Crystal	Symmetry	System	Theory	VBM depth below vacuum [eV]
barium strontium zinc arsenide BaSrZnAs2	P3m1	(11-20) surface plane, 8.7 Å thick	PBE+D3(BJ)	3.7